Simulation summary

DFT-r2SCAN run on monoclinic ordered Hf0.5Ti0.5GaAs (C2) finished: heat of formation = -0.6 eV atom⁻¹
DFT-PBEsol run on tetragonal SrCdSbF (P4/nmm) finished: heat of formation = -1.8 eV atom⁻¹
DFT-HSE06 run on GaAs (gallium arsenide), (110)-oriented surface, 8.0-Å-thick slab finished: ionization potential (IP) = 5.4 eV [experimental value: ionisation energy 5.5 eV (zinc blende, single crystal, (110) face, cleaved in UHV)]
DFT-PBE run on Sr4Pt3AuAs4 (Pmm2), neutral As vacancy (site 3 of 4), 24-atom cell finished: DOS within ~0.4 eV of EF = 0.462 states/eV per atom
DFT-r2SCAN run on monoclinic FeAsS (P2_1/c), (010)-oriented surface, 14.0-Å-thick slab (remark: doubtful) finished: ionization potential (IP) = 4.8 eV
SevenNet-0 (machine-learned potential) run on monoclinic InAl2N3 (indium aluminum nitride) (Cm), C_N center (site 2 of 6), site fraction 1/18 finished: ΔE_sub = 3.4 eV
DFT-PBEsol run on trigonal Al3P2As (P3m1), (11-20)-oriented surface, 5.9-Å-thick slab finished: mean NN distance = 2.363 Å, extent of the slab's atomic coordinates along the surface normal = 4.518 Å, shortest interatomic distance = 2.325 Å
WC run on Mo (Im-3m), (001) surface, 9.5 Å film finished: workfunction = 3.9 eV [experimental value: work function 4.5 eV (single crystal, (001) face, thermionic emission)]
DFT-PBEsol run on beta-ZrSi (Cmcm), (010) surface, 19.9 Å film (remark: doubtful: it includes the strain energy of another functional's geometry) finished: γ_surf = 2.2 J/m^2
DFT-PBEsol run on tetragonal NbCoNiSi2 (niobium cobalt nickel silicide) (I-4m2), (100)-oriented surface, 3.6-Å-thick slab finished: DOS within ~0.2 eV of EF = 1.150 states/eV per atom
SevenNet-0 (machine-learned potential) run on monoclinic ordered Mg0.2Zn0.8O (Cm) finished: volume per atom = 12 Å³/atom
DFT (LDA) run on monoclinic MnSbSe2I (C2/m) finished: maximum spin magnetic moment on a single atom = 4.696 Bohr magnetons
rSCAN run on CrSiS3, two-dimensional structure (remark: not the ground state) finished: calculated bandgap energy = 1.6 eV
r²SCAN+D3(BJ) run on trigonal HfSn2S5Se (P3m1), neutral Hf_i center, 36-atom cell, chemical potentials of the pure elements (remark: doubtful) finished: formation enthalpy = -1.8 eV
DFT-PBE run on Sr4As2O, film with its surfaces parallel to the (100) planes, roughly 7 angstroms thick, using the ordered phase's crystallographic axes, outermost strontium atoms replaced by lead finished: calculated bandgap energy = 0.0 eV
PBE0@PBE run on NaCl-type SrS finished: calculated direct band gap = 4.790 eV [experimental value: smallest direct gap 4.83 eV (NaCl type, single crystal, 2 K, direct gap at X point)]